With HISS, we obtain for Te substituting for S (next to 2 Cu and 2 Ge) in Cu2GeS3 (Imm2) (1 in 15) a density of states within about 0.4 eV of the Fermi level of 0.002 states/eV per atom.

Calculations on the (100) surface of TlFeSe2 (C2/m) (15.4 Å film) with DFT-HSE06 (remark: not the ground state; doubtful: it includes the strain energy of another functional's geometry) yield a surface energy of 0.09 J/m2.

With DFT-PBEsol, we obtain for an intermetallic Ag3Cu(100) slab (P4/nmm) (4.3 Å thin film) a density of states within about 0.2 eV of the Fermi level of 0.289 states/eV per atom.

Calculations on the (010) surface plane of calcium gallium silicide (Ca2GaSi) (Amm2) (4.4 Å thin film) with DFT-PBEsol yield a density of states within about 0.2 eV of the Fermi level of 0.719 states/eV per atom.